First-principles data

Q: What does evGW0 from r2SCAN give for GaAl2P3 (Cc)?
A: The least direct gap by evGW0 is 3.02 eV.

Task: estimate the HSE06 hybrid DFT result for Zn2TeSe (R3m).
Answer: theoretical band gap 1.51 eV
Measurements on ZnSe0.5Te0.5 (alloy, F-43m) find a band gap of 2.12 eV.

Q: What does DFT (r2SCAN) give for LaMnSbO6 (P312) (start: r²SCAN)?
A: The band gap of the r2SCAN run from which G0W0 starts is 3.00 eV.

Q: What does HSE06 hybrid DFT give for C18H14O2N4 (C2/c)?
A: The theoretical band gap is 3.82 eV.

Q: What does r2SCAN meta-GGA give for Pt5AlP (P4/mmm)?
A: The volume is 14.9 Å³ per atom.

Q: What does the RPA on formation and cohesion (on r2SCAN's orbitals) give for CuMg2InSe4 (Cm)?
A: The cohesive energy by the RPA is 3.25 eV per atom and the formation energy by the RPA is -1.007 eV per atom.

Q: What does r2SCAN+U, at 0 K, by one route give for Li2NiSiO4 (Pmn21)?
A: The spontaneous polarisation is 88.2 μC/cm².

Q: What does the RPA on formation and cohesion (on r2SCAN's orbitals) give for LiLaRh2As2 (P-3m1) (remark: from grey As)?
A: The formation energy by the RPA is -0.936 eV per atom.

Task: estimate the r2SCAN meta-GGA result for Ti2Si (I4/mcm).
Answer: shear modulus 109 GPa and Young's modulus 264 GPa

Task: estimate the the relaxation of a second structure type (r2SCAN) result for half-Heusler ZrPdPb.
Answer: theoretical change of the functional's gap to the ZrBeSi-type form -0.44 eV and change of volume to the ZrBeSi-type form -9.6 %

Task: estimate the AMSET (on r2SCAN's bands) result for PdSe (P42/mbc).
Answer: mobility of electrons in the cell 1099.0 cm²/(V s) and mobility of holes in the cell 73.2 cm²/(V s)

Task: estimate the HSE06 hybrid DFT result for AlSiS (R-3m).
Answer: theoretical band gap 1.55 eV